r²SCAN+rVV10 predicts that orthorhombic FrTl$_{4}$Br$_{5}$ (Immm) has a hole mass (along b) of 0.64 m_e, a hole mass (along a) of 0.66 m_e and a hole mass (along c) of 2.6 m_e.

r²SCAN+rVV10 predicts that trigonal Cs$_{3}$KCd$_{2}$Cl$_{8}$ (P$\bar{3}$m1) has a hole mass (in the ab plane) of 2.8 m_e and a hole mass (along c) of 13 m_e.

r²SCAN+rVV10 predicts that rhombohedral CaMgIn$_{2}$Cl$_{6}$ (R$\bar{3}$) has a hole mass (in the ab plane) of 2.4 m_e and a hole mass (along c) of 1.1 m_e.

DFT (r2SCAN) predicts that tetragonal Rb$_{4}$AuO$_{4}$ (I4/m) has a hole mass (in the ab plane) of 25 m_e and a hole mass (along c) of 1.3 m_e.

r²SCAN+rVV10 predicts that TlScSe2 (P63/mmc) has a hole mass (in the ab plane) of 0.54 m_e and a hole mass (along c) of 0.14 m_e.

DFT (r2SCAN) predicts that orthorhombic Li$_{5}$SbS$_{4}$Cl$_{2}$ (Amm2) has a hole mass (along b) of 1.6 m_e, a hole mass (along c) of 3.7 m_e and a hole mass (along a) of 6.6 m_e.

DFT (r2SCAN) predicts that hexagonal K$_{2}$GeSi$_{3}$O$_{9}$ (P6$_{3}$/m) has a hole mass (in the ab plane) of 3.7 m_e and a hole mass (along c) of 1.9 m_e.

DFT (r2SCAN) gives monoclinic LiSnF$_{5}$ (C2/c) a hole mass (at 5° from [101]) of 9.7 m_e, a hole mass (along b) of 14 m_e and a hole mass (at 7° from [10−1]) of 47 m_e.

r²SCAN+rVV10 gives monoclinic Tl$_{2}$HgSnCl$_{4}$ (C2/m) a hole mass (along b) of 0.37 m_e, a hole mass (at 6° from [10−1]) of 0.52 m_e and a hole mass (at 22° from the normal to the ab plane) of 0.96 m_e.

r²SCAN+rVV10 predicts that tetragonal TlAcOBr$_{2}$ (P4/nmm) has a hole mass (in the ab plane) of 0.47 m_e.

DFT (r2SCAN) gives trigonal K$_{3}$Bi$_{2}$PaO$_{9}$ (P$\bar{3}$m1) a hole mass (in the ab plane) of 2.6 m_e and a hole mass (along c) of 5.6 m_e.

DFT (r2SCAN) predicts that monoclinic Sr$_{5}$Mn$_{2}$N$_{6}$ (C2/c) has a hole mass (along b) of 6.0 m_e and a hole mass (at 2° from a) of 16 m_e.

DFT (r2SCAN) gives monoclinic NaMoO$_{3}$F (P2$_{1}$/m) a hole mass (at 5° from a) of 4.9 m_e, a hole mass (along b) of 9.6 m_e and a hole mass (at 5° from the normal to the ab plane) of 17 m_e.

r²SCAN+U predicts that groatite (NaCaMn$_{2}$(HPO$_{4}$)$_{2}$(PO$_{4}$)) has a hole mass (along b) of 1.6 m_e and a hole mass (along c) of 6.6 m_e.

r²SCAN+rVV10 predicts that monoclinic NpPuBr$_{5}$ (P2$_{1}$/m) has a hole mass (along b) of 3.1 m_e, a hole mass (at 18° from a) of 18 m_e and a hole mass (at 18° from the normal to the ab plane) of 20 m_e.

r²SCAN+rVV10 gives monoclinic C$_{6}$H$_{8}$N$_{2}$O (P2$_{1}$/c) a hole mass (at 5° from a) of 2.1 m_e, a hole mass (at 5° from the normal to the ab plane) of 12 m_e and a hole mass (along b) of 37 m_e.

DFT (r2SCAN) predicts that orthorhombic CmSi$_{3}$N$_{5}$ (P2$_{1}$2$_{1}$2$_{1}$) has a hole mass (along c) of 2.0 m_e, a hole mass (along b) of 3.5 m_e and a hole mass (along a) of 12 m_e.

DFT (r2SCAN) predicts that rhombohedral CsEu(SeO$_{4}$)$_{2}$ (R$\bar{3}$) has a hole mass (in the ab plane) of 12 m_e and a hole mass (along c) of 24 m_e.

DFT (r2SCAN) gives monoclinic K$_{2}$Pt(NO$_{2}$)$_{4}$Br$_{2}$ (P2$_{1}$/c) a hole mass (at 9° from a) of 2.3 m_e, a hole mass (at 9° from the normal to the ab plane) of 3.5 m_e and a hole mass (along b) of 4.2 m_e.

r²SCAN+rVV10 gives orthorhombic C$_{10}$H$_{8}$Br$_{2}$CdN$_{2}$ (Pban) a hole mass (along c) of 0.42 m_e.

DFT (r2SCAN) predicts that triclinic K$_{4}$GeO$_{4}$ (P$\bar{1}$) has a hole mass (at 6° from b) of 6.1 m_e, a hole mass (at 7° from the normal to the bc plane) of 11 m_e and a hole mass (at 6° from the normal to the ab plane) of 26 m_e.

DFT (r2SCAN) predicts that orthorhombic TlCuPaS$_{3}$ (Cmcm) has a hole mass (along a) of 16 m_e.

r²SCAN+U gives monoclinic CrP$_{4}$O$_{11}$ (P2$_{1}$/c) a hole mass (at 2° from [101]) of 16 m_e.

DFT (r2SCAN) predicts that monoclinic CsB$_{3}$O$_{3}$F$_{2}$(OH)$_{2}$ (P2$_{1}$/c) has a hole mass (along b) of 3.4 m_e and a hole mass (along c) of 32 m_e.

r²SCAN+rVV10 predicts that monoclinic Na$_{3}$Ac$_{2}$PuSe$_{6}$ (C2/m) has a hole mass (at 3° from c) of 48 m_e.

DFT (r2SCAN) gives monoclinic CdZn$_{2}$O$_{3}$ (Cc) a hole mass (at 8° from the normal to the bc plane) of 1.3 m_e, a hole mass (along b) of 1.9 m_e and a hole mass (at 8° from c) of 2.1 m_e.

r²SCAN+rVV10 predicts that monoclinic C$_{4}$H$_{6}$O$_{4}$ (P2$_{1}$/c) has a hole mass (at 2° from [10−1]) of 4.8 m_e, a hole mass (along b) of 14 m_e and a hole mass (at 7° from [101]) of 45 m_e.

r²SCAN+U gives MgMnVO4 (C2221) a hole mass (along c) of 34 m_e and a hole mass (along b) of 38 m_e.

r²SCAN+rVV10 gives triclinic C$_{8}$H$_{16}$Ag$_{2}$N$_{8}$Pt (P$\bar{1}$) a hole mass (along a) of 0.23 m_e and a hole mass (at 3° from the normal to the ac plane) of 20 m_e.

r²SCAN+rVV10 predicts that GeAsTe (Pnna) has a hole mass (along c) of 1.3 m_e, a hole mass (along b) of 1.4 m_e and a hole mass (along a) of 2.4 m_e.

r²SCAN+U predicts that trigonal RbGaUCl$_{6}$ (P$\bar{3}$1c) has a hole mass (in the ab plane) of 3.7 m_e.

DFT (r2SCAN) predicts that trigonal Zn$_{3}$SnS$_{2}$F$_{6}$ (P$\bar{3}$m1) has a hole mass (in the ab plane) of 13 m_e and a hole mass (along c) of 5.3 m_e.